Computed values

(120) As1 Ga2 Sb1 surface (Pna2_1) by r²SCAN+rVV10 → ionization potential 4.90 eV
(001) triclinic tungsten(VI) oxide surface (P-1) by r²SCAN → ionization potential 8.13 eV
CsZnInAs2 (C2/m), (100) surface by r²SCAN+rVV10 → ionization potential 1.80 eV
(010) La1 O3 surface (Cmcm) by r²SCAN → ionization potential 5.39 eV
(01-12) Al1 Co1 O3 surface (R-3), no spin by r²SCAN → ionization potential 5.74 eV
(101) Cd1 Cs6 Ge1 Sb4 surface (P2_1/m) by r²SCAN → ionization potential 2.30 eV
(110) magnesium niobate surface (P4_2/mnm) by r²SCAN → ionization potential 7.50 eV
(0001) C1 F2 Y2 surface (P-3m1) by r²SCAN → ionization potential 4.06 eV